{"compound": "BaYAuTe2S", "space_group": "Cmcm", "method": "r²SCAN and r²SCAN+rVV10", "remark": "has imaginary modes", "electronic part of the relative permittivity (εel)": 8.36, "refraction index": 2.89, "linear birefringence": 0.111, "sub-bandgap reflectance": 0.236, "clamped-ion polarisability [Å³ per formula unit]": 29.1, "highest infrared-active longitudinal optical mode frequency [cm^-1]": 246}
{"compound": "Mn3Cr2Ge3O12", "space_group": "Ia-3d", "method": "HSE", "electronic part of the relative permittivity (εel)": 3.91, "refraction index": 1.98, "linear birefringence": 0.000, "sub-bandgap reflectance": 0.108, "clamped-ion polarisability [Å³ per formula unit]": 25.7}
{"compound": "delafossite YCuO2", "space_group": "R-3m", "method": "HSE", "electronic part of the relative permittivity (εel)": 4.08, "refraction index": 2.02, "linear birefringence": 0.136, "sub-bandgap reflectance": 0.114, "clamped-ion polarisability [Å³ per formula unit]": 7.40}
{"compound": "Sr2MgUO6", "space_group": "P2_1/c", "method": "r²SCAN", "electronic part of the relative permittivity (εel)": 3.85, "vibrational part of the static dielectric constant": 10.2, "refraction index": 1.96, "linear birefringence": 0.019, "sub-bandgap reflectance": 0.105, "clamped-ion polarisability [Å³ per formula unit]": 16.0}